formula, system, method, γ_surf [J/m^2]
chalcopyrite ZnGeP2, (110) facet, r2SCAN+rVV10, 1.0